formula; case; theory; remark; result
O-site N with added H close to the a-HfO2/a-In3GaZn2O8 interface; 6.4 Å from interface 1 on the amorphous In3GaZn2O8 side; HISS; "one site in one model; shallow levels aren't counted; the passivant doesn't stay bonded at the defect; includes a wider rearrangement of the stack; a more oxidized form may be more stable; its depth differs with its charge"; stable charge with the Fermi level at the VBM of amorphous In3GaZn2O8 6 e
a shorted capacitor of wurtzite Ga0.67Sc0.33N (0001) between N-ended VN(111) electrodes; 8 cation planes thick, ordered alloy with zigzag chains of the rarer cation, rock-salt VN strained to fit the film, abrupt single-domain model; LDA on r2SCAN+rVV10 geometries; "the same calculation in HSE06 missed its lab check; an electrode reconstructed"; "electron barrier (interface that the polarization points away from) 2.34 eV; electron barrier (interface that the polarization points toward) 2.00 eV; hole barrier (interface that the polarization points away from) 0.72 eV; hole barrier (interface that the polarization points toward) 1.06 eV"